DFT results

trigonal CoMn2 [P-3m1] was studied in r2SCAN (remark: doubtful), where its formation energy per atom equals 0.01 eV atom⁻¹.
Within PBEsol, tetragonal ZnAuAl2Ba [I4mm] is found to have a formation energy per atom of -0.44 eV atom⁻¹.